Calculated properties

Compound & Case & Method & Remark & a_iso(⁷³Ge) [MHz] & ⁷³Ge axial hyperfine parameter b (defined by A∥ = a + 2b) [MHz] \\
\hline
Ge & substitutional gold (Au_Ge), at the measured lattice, charge 0, spin 1/2, about Cs symmetry, nucleus: Ge with 4 Ge at 2.43 to 2.46 Å, 4.73 Å from the atom with the most spin, mean of 2 alike & HSE06 & sensitive to the k-mesh; rough, as it's sensitive to the k-mesh; the isotropic part lacks core polarization & -5.96 & -1.13 \\